rhombohedral Y₂NiCoO₆ (R3̄, #148) by r2SCAN+U → bulk modulus B 181 GPa
tetragonal HfZrBi₄ (I422, #97) by r2SCAN+rVV10 → bulk modulus B 83 GPa
CaScAu4Zn2 (R-3m) by r2SCAN meta-GGA → bulk modulus B 74 GPa
trigonal Ge₂Sb₂S₅ (P3̄m1, #164) by r2SCAN+rVV10 → bulk modulus B 29 GPa
orthorhombic C₂H₂Cl₂Cu₂N₃ (Pnna, #52) by r2SCAN+rVV10 → bulk modulus B 35 GPa
VTe (P4/nmm) by r2SCAN+rVV10 → bulk modulus B 26 GPa
SrRhSn4 (Cmcm) by r2SCAN meta-GGA → bulk modulus B 66 GPa
rhombohedral Ba₇Ge(BO₃)₆ (R3̄, #148) by r2SCAN meta-GGA → bulk modulus B 73 GPa
triclinic Sr₅Ca₃Mn₅Ti₃O₂₄ (P1, #1) by r2SCAN+U → bulk modulus B 186 GPa
orthorhombic Ir₆GaAl₅ (Cmmm, #65) by r2SCAN meta-GGA → bulk modulus B 252 GPa
hexagonal La₃MnAlSe₇ (P6₃, #173) by r2SCAN+rVV10 → bulk modulus B 54 GPa
monoclinic C₉H₆CoN₈O₂ (C2, #5) by r2SCAN+rVV10 → bulk modulus B 30 GPa